DFT results

Q: What does HSE06 give for a threefold-coordinated Si with two O and one Si neighbours and an unpaired dangling bond, near the SiO2/Si(111) interface (in the amorphous SiO2, 1.4 Å away from interface 1) (remark: one site in one model; one charge is only metastable; this method missed its lab check)?
A: The vertical CTL (-1 → 0) referenced to the Si VBM is 1.24 eV, the lattice relaxation energy following the vertical -1 → 0 transition is 0.40 eV and the offset ΔQ of the potential energy minima in the configuration coordinate diagram, 0/-1 is 2.2 amu^½ Å.